Compound & Symmetry & Functional & Average volume per atom [Å³/atom] \\
\hline
Sc$_{8}$Ti$_{9}$SnB$_{36}$ & R$\bar{3}$m & DFT-r2SCAN & 9 \\
MnPdAs & F-43m & DFT-r2SCAN & 18 \\
SnVO$_{4}$ & Cmmm & r2SCAN+U+rVV10 & 11 \\
Ag$_{8}$HfGe$_{3}$Se$_{4}$S$_{8}$ & Cm & r2SCANh & 24 \\
VRhP & Pnma & DFT-r2SCAN & 13 \\
La3AuO & Pnma & DFT-r2SCAN & 26 \\
ScMnAl4 & I4/mmm & DFT-r2SCAN & 16 \\
Ca$_{2}$HoTaO$_{6}$ & P2$_{1}$/c & DFT-r2SCAN & 13 \\
Ge$_{7}$CF$_{32}$ & I$\bar{4}$3m & DFT-r2SCAN & 16 \\
NiGa$_{5}$ & I4/mcm & DFT-PBEsol & 16 \\
CaSiAsP & I2$_{1}$2$_{1}$2$_{1}$ & DFT-r2SCAN & 23 \\
Hf$_{2}$CoAl$_{8}$ & P4/mmm & DFT-r2SCAN & 16 \\